DFT results

When URb2Cl5F in Cm is calculated with r²SCAN+U, the rubidium 4p occupation number per atom is 6.0, the centroid of the occupied Rb 4p PDOS (E_VBM = 0) is -10.24 eV, the uranium 6d occupation number per atom is 1.6, the centroid of the occupied U 6d PDOS (E_VBM = 0) is -3.65 eV, the uranium 5f occupation number per atom is 2.8 and the centroid of the occupied U 5f PDOS (E_VBM = 0) is -0.88 eV.